Compound & System & Theory & Remark & Result \\
\hline
bare (0001) face of ruthenium & tetrakis(dimethylamido)hafnium adsorbed on a full inhibitor layer of CF3C2H4SH (bound by CF3C2H4SH → C3H4SF3* + ½ H2; 5.7 per nm²), less one molecule per cell,, 1.57 nm² cell & transition-state theory on optB88-vdW//r2SCAN+rVV10 & not checked against measurements; the reference layer relaxed to a lower form; with estimated vibrations & log10 of the molecular desorption rate constant in s⁻¹ at 150 °C 11.5; log10 of the molecular desorption rate constant in s⁻¹ at 250 °C 12.9 \\
amorphous SiO2 with 4.1 OH per nm² & reaction RuCpEt(CO)2 → Ru(C5H5)Et(CO)* + CO (RuCpEt(CO)2 = dicarbonyl(cyclopentadienyl)(ethyl)ruthenium) at a full inhibitor layer of acetic acid (bound by AcOH + OH* → C2H3O2* + H2O; 3.4 per nm²), less one molecule per cell,, 1.45 nm² cell, gas at 10 Pa & transition-state theory on ωB97M-V//r2SCAN+rVV10 & not checked against measurements; an unconfirmed saddle; one patch of a glass that a learned potential made; the separated products may be too high; the slab has a lower form; with estimated vibrations & log10 of the net rate per site in s⁻¹ at 150 °C, ignoring competing reactions -16.5; log10 of the net rate per site in s⁻¹ at 250 °C, ignoring competing reactions -13.5; log10 of the net rate per site in s⁻¹ at 350 °C, ignoring competing reactions -11.5 \\
amorphous HfO2 film surface with an areal OH density of 6.7/nm² & (cyclopentadienyl)tris(dimethylamido)zirconium adsorbed on a full inhibitor layer of aniline (bound by aniline + OH* → C6H6N* + H2O; 4.2 per nm²), 1.19 nm² cell & optB88-vdW//r2SCAN+rVV10 & not checked against measurements; one patch of a glass that a learned potential made & molecular adsorption energy, E(surface + molecule) − E(surface) − E(molecule) -0.95 eV \\
Cu2O(100) surface bearing 5.6 bridging OH groups per nm², representing the native oxide of copper & bis(acetylacetonato)dioxomolybdenum adsorbed, 1.43 nm² cell & optB88-vdW//r2SCAN+rVV10 & not checked against measurements; crowded by its periodic images & molecular adsorption energy, E(surface + molecule) − E(surface) − E(molecule) -1.50 eV \\
bare (100) face of TiN & Si2Cl6 adsorbed on a full inhibitor layer of butanethiol (bound by BuSH → C4H9S* + ½ H2; 5.6 per nm²), 1.78 nm² cell & r2SCAN+rVV10 & not checked against measurements; the reference layer relaxed to a lower form & molecular adsorption energy, E(surface + molecule) − E(surface) − E(molecule) -0.37 eV \\
bare tetragonal W2N(001), β-Mo2N-type & reaction MoO2Cl2 → MoO2Cl* + Cl* at a full inhibitor layer of (dimethylamino)trimethylsilane (bound by SiMe3(NMe2) → SiC5H14N* + ½ H2; 2.0 per nm²), 1.46 nm² cell, gas at 10 Pa & transition-state theory on r2SCAN+rVV10 & not checked against measurements; from a constrained structure, not a true saddle; its electronic state is in doubt; the product can fall back, so it assumes a further step that takes 1 s; the slab has a lower form; with estimated vibrations & log10 of the net rate per site in s⁻¹ at 250 °C, ignoring competing reactions -1.5; log10 of the net rate per site in s⁻¹ at 400 °C, ignoring competing reactions -1.0; log10 of the net rate per site in s⁻¹ at 550 °C, ignoring competing reactions -0.7 \\
amorphous Al2O3 film surface with an areal OH density of 7.2/nm² & WF6 adsorbed on a full inhibitor layer of (dimethylamino)trimethylsilane (bound by SiMe3(NMe2) + H* → SiC3H9* + C2H7N; 2.7 per nm²), 1.11 nm² cell & transition-state theory on HSE06-D3(BJ)//r2SCAN+rVV10 & not checked against measurements; one patch of a glass that a learned potential made; the slab has a lower form; with estimated vibrations & molecular desorption activation energy from the local Arrhenius slope at 400 °C 0.31 eV; log10 of the molecular desorption rate constant in s⁻¹ at 250 °C 12.4; log10 of the molecular desorption rate constant in s⁻¹ at 400 °C 13.1 \\
bare (110) face of molybdenum & reaction MoO2Cl2 → MoOCl2* + O* at a full inhibitor layer of CF3C2H4SH (bound by CF3C2H4SH → C3H4SF3* + ½ H2; 5.9 per nm²), 1.54 nm² cell, gas at 10 Pa & transition-state theory on r2SCAN+rVV10 & not checked against measurements; from a constrained structure, not a true saddle; the final products' energy is unknown; the top may be a constrained point on the way into the layer; with estimated vibrations & log10 of the net rate per site in s⁻¹ at 250 °C, ignoring competing reactions -35.9; log10 of the net rate per site in s⁻¹ at 400 °C, ignoring competing reactions -28.1; log10 of the net rate per site in s⁻¹ at 550 °C, ignoring competing reactions -23.1 \\
hydroxyl-covered hexagonal La2O3(0001) (OH coverage 10.0 nm⁻²) & reaction Ru(EtCp)2 → Ru(EtCp)* + EtCp* (Ru(EtCp)2 = bis(ethylcyclopentadienyl)ruthenium), 1.20 nm² cell, gas at 10 Pa & transition-state theory on optB88-vdW//r2SCAN+rVV10 & r2SCAN+rVV10 missed its lab check on sticking probabilities; crowded by its periodic images; the product can fall back, so it assumes a further step that takes 1 s; the saddle covers only part of the step; the slab has a lower form; the surface has many forms, and lower ones may exist; with estimated vibrations & log10 of the net rate per site in s⁻¹ at 150 °C, ignoring competing reactions -26.2; log10 of the net rate per site in s⁻¹ at 250 °C, ignoring competing reactions -24.0; log10 of the net rate per site in s⁻¹ at 350 °C, ignoring competing reactions -22.4; log10 of the net rate per site in s⁻¹ at 450 °C, ignoring competing reactions -21.4 \\
β-Si3N4(0001) with 6.0 Cl and 6.0 NH per nm² & (cyclopentadienyl)tris(dimethylamido)hafnium adsorbed, 1.50 nm² cell & transition-state theory on HSE06-D3(BJ)//r2SCAN+rVV10 & not checked against measurements & log10 of the molecular desorption rate constant in s⁻¹ at 150 °C 11.7 \\
bare TaN(100) (cubic, distorted) & MoOCl4 adsorbed, 1.54 nm² cell & RPBE//r2SCAN+rVV10 & not checked against measurements; a bond of the adsorbed molecule is much longer than in the gas; a structure isn't fully relaxed; its electronic state is in doubt; the ideal slab's distortion is peculiar to this cell & molecular adsorption energy, E(surface + molecule) − E(surface) − E(molecule) -4.83 eV \\
bare Cu(111) & reaction [C2H2N3]* + Ru(tmm)(CO)3 → [C2H2N3]Ru(tmm)(CO)2* + CO (Ru(tmm)(CO)3 = tricarbonyl(trimethylenemethane)ruthenium) at a full inhibitor layer of 1,2,4-triazole (bound by triazole → C2H2N3* + ½ H2; 5.4 per nm²), 1.48 nm² cell & r2SCAN+rVV10 & not checked against measurements; an unconfirmed saddle & ETS relative to the separated reactants 0.93 eV; Ea from the adsorbed state 1.38 eV \\
amorphous WO3 slab with a surface OH density of 4.1 per nm², modeling the native oxide on tungsten & reaction MoCl5 → MoCl4* + Cl* at a full inhibitor layer of butylphosphonic acid (bound by BuPO3H2 + OH* → PC4H10O3* + H2O; 1.4 per nm²), 1.46 nm² cell & optB88-vdW//r2SCAN+rVV10 & not checked against measurements; from a constrained structure, not a true saddle; one patch of a glass that a learned potential made; the top may be a constrained point on the way into the layer & ETS relative to the separated reactants -0.37 eV; ΔETS, inhibited minus uninhibited surface, each at its best site 0.44 eV \\
bare (111) face of platinum & reaction C4H9S* → C4H9* + S* at a full inhibitor layer of butanethiol (bound by BuSH → C4H9S* + ½ H2; 5.4 per nm²), 1.67 nm² cell & r2SCAN+rVV10 & the reference surface relaxed to a lower form & dTS(S–C) of the bond cleaved in the reaction 2.24 Å; lower limit of the transition-state imaginary frequency 245 1/cm; ΔZPE‡ -0.05 eV \\
bare (110) face of tungsten & reaction Mo(NMe2)4 → Mo(NMe2)3* + NMe2* (Mo(NMe2)4 = tetrakis(dimethylamido)molybdenum) at a full inhibitor layer of butanethiol (bound by BuSH → C4H9S* + ½ H2; 6.1 per nm²), less one molecule per cell,, 1.48 nm² cell, gas at 10 Pa & transition-state theory on optB88-vdW//r2SCAN+rVV10 & not checked against measurements; from a constrained structure, not a true saddle; its electronic state is in doubt; the final products' energy is unknown; the reference layer relaxed to a lower form; with estimated vibrations & log10 of the net rate per site in s⁻¹ at 150 °C, ignoring competing reactions -79.4; log10 of the net rate per site in s⁻¹ at 250 °C, ignoring competing reactions -65.4; log10 of the net rate per site in s⁻¹ at 350 °C, ignoring competing reactions -55.9 \\
a-MoO3 with 4.1 OH/nm² (Mo native oxide model) & reaction C6H6N* + H2 → aniline + H* at a full inhibitor layer of aniline (bound by aniline + OH* → C6H6N* + H2O; 2.7 per nm²), 1.46 nm² cell & r2SCAN+rVV10 & this method missed its lab check on layers' densities and losses; a lower path may exist; a structure isn't fully relaxed; one patch of a glass that a learned potential made & Ea from the adsorbed state 1.85 eV; ETS relative to the separated reactants 1.78 eV \\
Si(100)-(2×1), with one NH2 and one H on each dimer, and every NH2 on the same side of the row & reaction N-H* + MoOCl4 → N-MoOCl3* + HCl, 1.18 nm² cell & optB88-vdW//r2SCAN+rVV10 & not checked against measurements & reaction energy including product desorption, relative to the separated reactants -0.47 eV \\
clean ruthenium (0001) versus OH-terminated amorphous SiO2 (4.1 OH/nm²) & initial uptake of (1,3-cyclohexadiene)(methylcyclopentadienyl)iridium with no inhibitor, precursor at 10 Pa & transition-state theory on r2SCAN+rVV10 (no better than guessing on published processes) & this method missed its lab check on sticking probabilities; first steps on ideal surfaces, not a film's selectivity; one patch of a glass that a learned potential made; the limits are for a further step that takes 1 s or no time; the slab has a lower form; this approach missed its lab check on selectivity; uptake on Ru(0001) may be too high & log10 uptake-rate ratio, Ru(0001) over SiO2, at 150 °C (lower bound) 4.3; log10 uptake-rate ratio, Ru(0001) over SiO2, at 250 °C (lower bound) 4.7; log10 uptake-rate ratio, Ru(0001) over SiO2, at 350 °C (lower bound) 4.9; upper bound on log10 of the uptake-rate ratio, Ru(0001) to SiO2, at 150 °C 6.3; upper bound on log10 of the uptake-rate ratio, Ru(0001) to SiO2, at 250 °C 8.7; upper bound on log10 of the uptake-rate ratio, Ru(0001) to SiO2, at 350 °C 10.4 \\
disordered RuO2/Ru(0001) with 3.8 OH nm⁻², a stand-in for ruthenium's native oxide & reaction [C5H7O2]* + MoCl5 → Cl* + [C5H7O2]MoCl4* at a full inhibitor layer of acetylacetone (enol) (bound by Hacac + OH* → C5H7O2* + H2O; 2.5 per nm²), 1.57 nm² cell, gas at 10 Pa & transition-state theory on optB88-vdW//r2SCAN+rVV10 & not checked against measurements; from a constrained structure, not a true saddle; its electronic state is in doubt; one patch of a glass that a learned potential made; the top may be a constrained point on the way into the layer; with estimated vibrations & log10 of the forward rate constant from the adsorbed state (s⁻¹) at 400 °C -3.0 \\